compound & space group & functional & Im ε$_{inter}$ at ħω = 3 eV & Im ε$_{inter}$ at ħω = 5 eV \\
\hline
NbRh & Pmma & r2SCAN & 20 & 14 \\